First-principles data

* hexagonal Pd2Te (P63/mmc, hexagonal): HSE06 electronic density of states near the Fermi level (within about 0.2 eV) 0.511 states/eV per atom
* ReVS4 (R3m): rev-vdW-DF2 electronic density of states near the Fermi level (within about 0.2 eV) 0.871 states/eV per atom
* rhombohedral Ti7In4 (R-3m, rhombohedral), uniaxially strained by +0.5% along [0001]: BEEF-vdW electronic density of states near the Fermi level (within about 0.4 eV) 1.317 states/eV per atom, spin polarization around the Fermi energy -5.95 %
* orthorhombic Ce2GaAl4Si (Amm2, orthorhombic): MS-B86bl mean atomic volume 19.7 Å³/atom
* orthorhombic chlorine(V) fluoride (Cmc21, orthorhombic): OFR2 me* 5.64 m_0
* B11 TiAu (P4/nmm), +1.6% uniaxial strain along [001]: r2SCAN unit-cell edge length a 3.306 angstrom, unit-cell edge length c 6.188 angstrom, ρ 12.02 g cm⁻³, mean nearest-neighbour distance 2.721 angstrom, shortest Au–X distance (X in the first shell) 2.721 angstrom, longest Au–neighbour distance in the first coordination sphere 3.306 angstrom [measured: unstrained TiAu (TiCu type (B11), P4/nmm): a = 3.33 Å (room-temperature phase)]
* hexagonal CaMg6Lu (P-6m2, hexagonal): BEEF-vdW mean atomic volume 25.6 Å³/atom
* trigonal VSn4S10 (P-3m1, trigonal): HSE06 total magnetic moment per atom 0.07 μB per atom
* monoclinic calcium metavanadate (C2/m, monoclinic), uniaxially strained by -1.5% along [010]: MS0 computed bandgap energy 3.27 eV
* BaLa2O2 (I4/mmm), +2% biaxial strain in the (110) plane: r2SCAN (remark: doubtful: the average over energy may be far from the value at the Fermi level itself, and can even change the other way) electronic density of states near the Fermi level (within about 0.2 eV) 0.870 states/eV per atom
* rhombohedral YCr2AlO6 (R3, rhombohedral), ordered, space group R3, 12% unlike pairs: PET-OMat-S+D3(BJ) (machine-learned potential) (remark: not the ground state) E_rel (reference: R3 ordering, 100% unlike pairs) -1.744 meV atom⁻¹
* tetragonal MnPtPd2 (P4/mmm, tetragonal), in the unit cell of MnPtNi2: PBEsol mean nearest-neighbour distance 2.576 angstrom, average of the 12 shortest interatomic distances from the Pd site 2.577 angstrom
* SnVMoS6 (P3m1), at 3 GPa: rev-vdW-DF2 mean atomic volume 18.0 Å³/atom
* monoclinic Na2Al2As3 (P21/c, monoclinic): HSE06 computed min. direct gap 1.901 eV
* monoclinic Mo3PtS7Te (Pm, monoclinic), uniaxially strained by -2.4% along [100]: rev-vdW-DF2 mean atomic volume 19.5 Å³/atom
* Hf2V3Co (R-3m): MACE-MPA-0 (machine-learned potential) mean atomic volume 15.6 Å³/atom
* triclinic C14H14N4O6 (P-1, triclinic): HSE06+BSE EB of the lowest-lying direct exciton 1.643 eV
* monoclinic Li2Al2SeTe3 (C2, monoclinic): SevenNet-0 (machine-learned potential) softest optical mode frequency at q = 0 (negative if unstable) 50.47 cm⁻¹
* monoclinic C6H4S4 (P21/c, monoclinic), under an applied pressure of 1.5 GPa: r²SCAN+D3(BJ) longest S–neighbour distance in the first coordination sphere 1.750 angstrom, (V − V0)/V0 -8.458 %
* Ca2Rh3Pt (R-3m): HSE06 computed bandgap energy 0.00 eV
* cubic ScNiLiAl (F-43m, cubic): MACE-MPA-0 (machine-learned potential) incompressibility 81 GPa
* Sb4SSeTe4, sheet, +1% uniaxial strain along a shortest lattice vector: r2SCAN me* 0.13 m_0
* Zr2CrTi2Mn (Cmcm): PBEsol ΘD (elastic) 307.5 K
* tetragonal Mg4LaAl3 (P4/mmm, tetragonal), biaxial ε∥ = -2%, (100) plane: HSE06 computed bandgap energy 0.00 eV